Calculated properties

Q: What does DFT-PBEsol give for Ni at the Σ9 (114)[11̄0] symmetric tilt grain boundary in fcc Cu (solute coverage 0.92 atoms/nm²) (remark: the same calculation in r2SCAN missed its lab check; a lower structure may exist; the solute's site lies off the boundary plane)?
A: The E_seg at the most stable site (reference: most stable site in bulk Cu, negative = bound) is 0.01 eV.

Task: estimate the DD-r2SCAN result for C on O's site next to F on O's site in alpha-quartz SiO2 [P3221] (net spin 1 μB at charge 0 and 0 μB at charge -1).
Answer: E(0/-) - E_VBM 6.34 eV and E_CBM - E(0/-) 4.24 eV

Q: What does r2SCAN on HSE06 geometries give for B at the Si position adjacent to Mg at the Si position in 4H-SiC (4H polytype, charge -2, spin 1/2, on the quasi-cubic site of Si and the quasi-cubic site of Si, about C1 symmetry, nucleus: Si with 4 C at 1.87 to 1.90 Å, 1.87 Å from the atom with the most spin)?
A: The net unpaired spin inside the atomic Voronoi polyhedron is 0.003 electrons.

Q: What does PBEsol ΔSCF on HSE06 geometries give for an added O atom (bonded to 1 H at 0.97 Å and 1 Si at 1.60 Å with an angle of 120°; 4.8 Å into the amorphous SiO2 from the interface) at a Si dangling bond (backed by three O) with added OH (charge 0; 4.5 Å into the amorphous SiO2 from the interface) in a stack of SiO2 on Si0.75Ge0.25(110) strained to Si (remark: atoms' shifts narrowly missed their lab check; one small model of the interface)?
A: The E_B − ⟨E_B⟩ for O 1s (average taken inside the amorphous SiO₂ without the defect) is -0.42 eV, the initial-state part of ΔE_B(O 1s) w.r.t. the mean E_B of interior sites in amorphous SiO₂ with the defect absent is -0.69 eV and the ΔBE(O 1s), final-state component, w.r.t. avg. BE inside defect-free a-SiO₂ is 0.27 eV.

Q: What does DFT-r2SCAN give for Y dissolved interstitially in a-Si:H with 10% H (average of the lowest-energy sites of the cells) (remark: not checked against measurements; a learned potential made the glass; charge or spin leaves the guest in some cells)?
A: The E(2+/+) - E_VBM is 0.31 eV and the E(+/0) - E_VBM is 0.80 eV.

Task: estimate the harmonic transition-state theory on RPBE//rev-vdW-DF2 result for the elementary step HCOOH* → HCO* + OH* on the Ru(0001) surface precovered by cyclohexa-1,3-diene (1.9 per nm²) (1.59 nm² cell, chd: 1,3-cyclohexadiene) (remark: any barrier to entering the layer is left out).
Answer: log10 of the reactive sticking probability at 300 °C, assuming no blocking by the layer -9.7

Task: estimate the DFT-r2SCAN result for an additional S atom in a-Ta₃₆Si₁₄N₅₀ (mean value for the set of cells) (remark: not checked against measurements; a cell of the glass isn't fully settled; the settled glass's own saddles weren't calculated, which makes the barrier unsure; a most stable site has a host atom moved to another place, and a lower one may have been missed; leaves out a cell with no converged saddle; a learned potential made the glass).
Answer: zero-point vibrational energy correction to the activation energy of diffusion -0.02 eV

Q: What does r2SCAN-D4//ωB97X-D3(BJ) give for the gas-phase protolysis MoCl4 + CH3SH → Mo(CH3S)Cl3 + HCl (remark: the same calculation in ωB97M-V missed its lab check on transition metals' reaction enthalpies)?
A: The enthalpy change of the reaction at 298 K is 7.2 kJ mol⁻¹.

Q: What does binary-encounter-Bethe (BEB) theory on Hartree-Fock orbitals with an ωB97M-V threshold give for gaseous GeOI (name: iodooxogermanium) (remark: this method missed its lab check; its ionization threshold is unsure)?
A: The peak electron-impact TICS is 9.30 Å².

Task: estimate the DFT-r2SCAN result for Fe_Nb at the unstable stacking fault along the 1/2[11̄1] slip path on (110) in Nb [Im3̄m] (remark: not checked against measurements).
Answer: segregation energy at the site closest to the fault plane (negative = bound) 0.003 eV and change in fault energy per 1% of sites, estimated for a dilute random solid solution 1.7 mJ/m²

Task: estimate the PBEsol ΔSCF on r2SCAN+rVV10 geometries result for a C atom (in C6H18N3Sn; bonded to 3 H and N; C-N 1.45 Å) of the adsorbed product of the step Sn(NMe2)4 → Sn(NMe2)3* + NMe2* on clean m-HfO₂(1̄11) (at a coverage of 0.76/nm²) (remark: not checked against measurements; the product may have lower forms).
Answer: C 1s binding energy shift with respect to C bound to 3 H and one N in gas-phase TDMASn -0.29 eV

Q: What does RPBE//r2SCAN+rVV10 give for the reaction Bi (adatom) + Si (top layer) → Bi (top layer) + Si (adatom) (an adatom's exchange into the top layer) on clean Si₀.₇₅Ge₀.₂₅(001)-(2×1) with a_in-plane = a_Si (ε = −1.0%) (surface supercell of 2.36 nm²) (remark: not checked against measurements; one random arrangement of the alloy)?
A: The reaction energy (ΔE_rxn) is 0.04 eV and the reaction energy for forming the product at the most favourable site found is -0.08 eV.

Q: What does r2SCAN+rVV10 give for the reaction In* + 3 F* + 2 H2O(g) → In vacancy + InF(OH)2(g) + 2 HF(g) at a top In atom (originally bonded to 3 O and 3 F) on F-terminated bixbyite In₂O₃(111) (3.4 F nm⁻²) (cell area 1.78 nm²) (remark: this method missed its lab check on which materials etch)?
A: The overall reaction energy per removed atom is 7.16 eV.

Task: estimate the rev-vdW-DF2 on r2SCAN+rVV10 geometries result for one triplet O2 molecule in a-Ta₂O₅ (most favorable site in one cell, center to nearest glass atom 2.25 Å before insertion, shortest contact after insertion 2.41 Å for O–O) (remark: not checked against measurements; a learned potential made the glass; the search can miss sites where the gas takes an electron or reacts).
Answer: solution energy (relative to the free gas, negative if bound) 0.58 eV

Q: What does DFT-r2SCAN give for an In atom (bonded to 5 O; 2.58 Å from the defect) at interstitial H (charge -1; as H on metal; nearest metals Zn at 1.6 Å, In at 2.6 Å, Zn at 2.7 Å, Ga at 3.1 Å and Zn at 3.1 Å) in amorphous 5:1:6 indium-gallium-zinc oxide (remark: such values missed their lab check, which had only other elements; a learned potential made the glass; usually not the lowest form at this charge; includes a lasting rearrangement of the glass)?
A: The indium-115 quadrupolar coupling C_Q is 142 MHz and the quadrupolar asymmetry is 0.55.

Q: What does r2SCAN+rVV10 give for a free-standing (10-10) film of 6 cation layers cut from wurtzite (P63mc) ZnO (2×1 cell, bare, doped with 2 N for O and 1 O vacancy per 34 Å² cell, dopants in the second cation layer) (remark: not checked against measurements)?
A: The energy of solution of nitrogen from NH₃, releasing H₂O is 2.803 eV per N and the vacuum-level step change ΔΔE_vac (doped minus undoped, dopant side minus opposite side) is -0.41 eV.